{"compound": "H₃OBr", "system": "neutral O vacancy in a sheet, supercell size: 35 atoms", "method": "HISS", "remark": "doubtful", "electron affinity [eV]": 1.85}
{"compound": "Na2ZnPH", "space_group": "P21/m", "system": "(100) surface, 12.0 Å film", "method": "r²SCAN", "electron affinity [eV]": 0.85}